First-principles data

LDA predicts that fcc V has a density of states within about 0.2 eV of the Fermi energy of 1.672 states/eV per atom, a Fermi-surface average of vF of 3.662 10⁵ m/s and an energy relative to the body-centred cubic (bcc) structure of 285.5 meV/atom. LDA gives C3H3N7S3 (P-1, No. 2) (remark: doubtful: it includes the strain energy of another functional's geometry) a ΔEf of 0.02 eV atom⁻¹. PET-OMat-S (machine-learned potential) gives Zr3Si3N8 (R3) an elastic stiffness constant C44 of 80.74 GPa, a Poisson's ratio (Voigt–Reuss–Hill average) of 0.288, a longitudinal wave velocity of the polycrystalline aggregate of 7.331 km/s, a polycrystalline transverse sound velocity of 3.998 km/s and a θD^el of 579.2 K. vdW-DF-cx predicts that W2CrTe4Se2 (P3m1) (no spin) (remark: doubtful: it includes the strain energy of another functional's geometry) has a total energy with respect to the ferromagnetically initialized calculation of 86.45 meV per Cr atom.